Computed values

[LAK on r2SCAN geometries] InGaZnO₄ in the amorphous phase, metal with the most spin at an O vacancy (charge +1) (remark: not checked against measurements; a learned potential made the glass; the isotropic part lacks core polarization; such forms are almost never the stable ones; some sites may ionize in a larger cell): isotropic ⁶⁷Zn hyperfine coupling (mean over 4 sites where that is Zn) = 435 MHz, isotropic ⁶⁷Zn hyperfine coupling (lowest of 4 sites where that is Zn) = 315 MHz, isotropic ⁶⁷Zn hyperfine coupling (highest of 4 sites where that is Zn) = 721 MHz, scatter (1σ) of the isotropic ⁶⁷Zn hyperfine coupling (over 4 sites where that is Zn) = 192 MHz